Simulation summary

crystal  space group  case  method  result
monoclinic PbHgP$_2$Se$_6$  P2$_1$, No. 4  -  r²SCANh  atomic volume 27.5 Å³/atom
monoclinic ScOF  -  -  r²SCAN  E$_f$ -4.08 eV per atom
rhombohedral Hf$_3$N$_2$Cl$_2$  R3m, No. 160  -  r²SCAN+rVV10  solar absorptance of a flat surface 43 %; plasmonic figure of merit −ε′/ε″ at 633 nm 0.41; 633 nm reflectivity 61 %; polarised reflectance contrast ΔR at 633 nm 10 points
orthorhombic lead gallium niobium oxide (Pb$_2$GaNbO$_6$)  Cmc2$_1$, No. 36  no spin  r²SCAN  ρ$_{calc}$ 8.77 g/cm3; cohesive energy 5.24 eV per atom